crystal  case  method  remark  result
Si  substitutional O impurity, neutral, O relaxed off the site, like an interstitial beside a vacancy  HSE06  from a small supercell, whose images affect the defect strongly  O–Si distance for the 2 nearest Si atoms among the neighbors of O and of its initial site 1.69 Å; O–Si bond-stretching force constant k (2 closest Si among the neighbours of O and of its original site) 15.7 eV/Å²; d(O–Si) for the 3rd–4th closest Si atoms among the neighbours of O and of its original site 3.00 Å; stretching constant k(O–Si) for the 3rd–4th nearest Si among atoms neighboring O or its starting site 0.2 eV/Å²
β-Si3N4  N-site O, 2c (on the threefold axis) N site, charge +1  PBEsol  -  O-Si bond length (3 nearest Si atoms) 1.80 Å; O–Si stretching force constant for the 3 nearest Si neighbors 5.3 eV/Å²